Simulation summary

the gas-phase reaction BH2(tBu) → BH + isobutane by CCSD(T)//PBE0-D3(BJ) (remark: not checked against measurements) → reaction enthalpy at 298 K 326.5 kJ/mol
gas-phase reaction CH3C(CH2)NCCH2 → CH3CCH2 + CH2CN by r2SCAN-D4//PBE0-D3(BJ) (remark: not checked against measurements) → reaction enthalpy at 298 K 257.2 kJ/mol
the gas-phase reaction ZrCp(NMe2)3 + H2O → Zr(NMe2)3(OH) + CpH by ωB97M-V//PBE0-D3(BJ) (remark: not checked against measurements) → reaction enthalpy at 298 K 26.8 kJ/mol, ΔGr at 298 K and 1 bar 7 kJ/mol, ΔGr at 500 K and 1 bar -6 kJ/mol, ΔGr at 700 K and 1 bar -18 kJ/mol
gas-phase reaction AsCl3 + H2O → AsCl2(OH) + HCl by PBE0-D3(BJ) (remark: not checked against measurements) → reaction enthalpy at 298 K 20.0 kJ/mol, ΔS(298 K, 1 bar) for the reaction 3 J/(mol K)
gas-phase reaction Ga(OMe)3 + HF → GaF(OMe)2 + MeOH by PBE0-D3(BJ) (remark: not checked against measurements) → reaction enthalpy at 298 K -27.8 kJ/mol, ΔS(298 K, 1 bar) for the reaction 17 J/(mol K)
gas-phase reaction Ca(OEt)2 → CaH(OEt) + MeCHO by CCSD(T)//PBE0-D3(BJ) (remark: not checked against measurements) → reaction enthalpy at 298 K 227.2 kJ/mol
homogeneous gas reaction in which MoCl4 and AlI3 swap ligands to yield MoCl3I and AlClI2 by ωB97M-V//ωB97X-D3(BJ) (remark: not checked against measurements) → enthalpy of reaction at 298 K -16.1 kJ/mol, reaction Gibbs energy ΔrG at 100 °C and 1 bar -23.4 kJ/mol, reaction Gibbs energy ΔrG at 200 °C and 1 bar -25.3 kJ/mol, reaction Gibbs energy ΔrG at 300 °C and 1 bar -27.3 kJ/mol, reaction Gibbs energy ΔrG at 400 °C and 1 bar -29.3 kJ/mol
the gas-phase reaction InMe2Cl + NH3 → InMe2(NH2) + HCl by ωB97M-V//PBE0-D3(BJ) in PySCF (remark: not checked against measurements) → reaction enthalpy at 298 K 116.6 kJ/mol
homogeneous gas-phase silylation step Si(CH3)4 + Si2H6 → CH3Si(CH3)2SiH3 + SiH3CH3 by r2SCAN-D4//ωB97X-D3(BJ) (remark: not checked against measurements) → enthalpy of reaction at 298 K 9.0 kJ/mol
gas-phase insertion reaction of SiH2 with Si(CH3)4 giving CH3SiH2Si(CH3)2CH3 by PBE0-D3(BJ)//ωB97X-D3(BJ) → enthalpy of reaction at 298 K -236.1 kJ/mol
gas-phase reaction tmeda → 2 CH3N(CH2)CH3, tmeda: tetramethylethylenediamine by rev-vdW-DF2//PBE0-D3(BJ) (remark: not checked against measurements) → reaction enthalpy at 298 K 271.1 kJ/mol
gas-phase reaction CH3N(CH3)CHCHN(CH3)CH3 → CH3N(CH3)CCH + HN(CH3)2 by rev-vdW-DF2//PBE0-D3(BJ) (remark: not checked against measurements) → reaction enthalpy at 298 K 168.0 kJ/mol